r²SCAN predicts that TlCu3O2 (P2, #3) has an atomic volume of 16 Å³/atom.
GGA-PBEsol predicts that Cs2AgAuTe2 (P-6m2, #187) has an atomic volume of 36 Å³/atom.
GGA-PBEsol gives CsInS2 (I4/mcm, #140) an atomic volume of 29 Å³/atom.
rSCAN gives CaY2Au3 (P4/mmm, #123) an atomic volume of 23 Å³/atom.